First-principles data

crystal  space group  functional  result
GeRu$_{2}$SiSr$_{2}$  No. 99  DFT-r2SCAN  ε$_{2}$ at 3 eV excluding the intraband (Drude) term 9.1; ε$_{2}$ at 5 eV excluding the intraband (Drude) term 6.4
Fe$_{6}$NiRh$_{5}$  No. 71  DFT-r2SCAN  average Bader charge of Fe 0.63 e; average Bader charge of Ni -0.27 e; average Bader charge of Rh -0.70 e
Au$_{2}$La$_{8}$Zn  No. 12  DFT-r2SCAN  elastic modulus c$_{11}$ 60.6 GPa; elastic modulus c$_{12}$ 17.2 GPa; elastic modulus c$_{13}$ 23.1 GPa; elastic modulus c$_{22}$ 54.0 GPa; elastic modulus c$_{23}$ 30.4 GPa; elastic modulus c$_{33}$ 47.7 GPa
In$_{2}$Se$_{2}$Te  No. 109  r²SCAN+rVV10  ratio of bulk modulus to shear modulus 1.58; v$_{l}$ 2.57 km s⁻¹; shear wave velocity 1.51 km s⁻¹; v$_{m}$ 1.67 km s⁻¹; Debye temperature 154 K; κ$_{ph}$,min 0.30 W/m·K
Ge$_{3}$Y$_{2}$  No. 71  DFT-r2SCAN  E$_{form}$ -0.80 eV/atom
GeN$_{2}$Y$_{3}$  No. 194  DFT-r2SCAN  hyperbolic bandwidth 0.00 eV; average interband contribution to Im(ε) in the 800–2500 nm range 22
Ba$_{3}$FeO$_{5}$  No. 62  r²SCAN+U  elastic modulus c$_{44}$ 23.6 GPa; elastic modulus c$_{55}$ 26.8 GPa; elastic modulus c$_{66}$ 32.6 GPa
C$_{13}$H$_{14}$Co  No. 7  DFT-HSE06  theoretical direct gap E$_{g}$^dir 2.36 eV
CCaO$_{5}$Te  No. 61  DFT-r2SCAN  EFG V$_{zz}$ (Te) -58.8 ×10²¹ V/m²; η$_{Q}$(Te) 0.48
Mg6Sb5  R-3c  r²SCAN+rVV10  Drude plasma energy ħΩ_p 1.87 eV; root-mean-square Fermi velocity 2.49 ×10⁵ m/s; resistivity–mean free path product (ρλ) 37.1 ×10⁻¹⁶ Ω m²; lowest Drude plasma frequency 1.77 eV; ω$_{p}$,max 1.91 eV; product of resistivity and electron mean free path along the most favourable axis 35.7 ×10⁻¹⁶ Ω m²
BaO$_{8}$P$_{2}$Si  No. 12  DFT-r2SCAN  elastic modulus c$_{11}$ 144 GPa; elastic modulus c$_{12}$ 80.0 GPa; elastic modulus c$_{13}$ 28.8 GPa; elastic modulus c$_{22}$ 310 GPa; elastic modulus c$_{23}$ 49.2 GPa; elastic modulus c$_{33}$ 145 GPa
C8H5F  P21/c  r²SCAN + spin-orbit coupling  valence-band spin-splitting energy 0.00 meV; valence-band spin-splitting constant 0.00 eV Å; energy separation of the spin-split conduction bands 0.00 meV; spin-splitting parameter α of the conduction band 0.00 eV Å